DFT results

r2SCAN-D4/SMD//B3LYP-D4 with no outer waters and a literature proton hydration energy run on acid dissociation [Ga(C6H5O7)(H2O)3] ⇌ [Ga(C6H5O7)(OH)(H2O)2]⁻ + H⁺ in water, ligand, in any protonation state: citrate (remark: the same calculation in ωB97M-V/SMD missed its lab check; the method's mean absolute error on like measurements is 4.0 log units) finished: pKa at 25 °C = 3.1
r2SCAN-D4/SMD//B3LYP-D4 with no outer waters and a literature proton hydration energy run on acid dissociation [CrF3(H2O)3] ⇌ [CrF3(OH)(H2O)2]⁻ + H⁺ in water (remark: the same calculation in ωB97M-V/SMD missed its lab check; the method's mean absolute error on like measurements is 4.0 log units; a structure keeps a stray imaginary mode) finished: pKa at 25 °C = 7.9
ωB97M-V/SMD//B3LYP-D4 with no outer waters and a literature proton hydration energy run on acid dissociation [CaF(H2O)7]⁺ ⇌ [CaF(OH)(H2O)6] + H⁺ in water (remark: this method missed its lab check; the method's mean absolute error on like measurements is 4.1 log units) finished: pKa at 25 °C = 16.0, standard Gibbs energy of reaction at 25 °C = 91.5 kJ/mol
PBE0-D3(BJ)/SMD//B3LYP-D4 with no outer waters and a literature proton hydration energy run on the aqueous equilibrium [CoF3(H2O)3] ⇌ [CoF3(OH)(H2O)2]⁻ + H⁺ (remark: the same calculation in ωB97M-V/SMD missed its lab check; the method's mean absolute error on like measurements is 4.1 log units; a species may have a lower form) finished: pKa at 25 °C = 8.0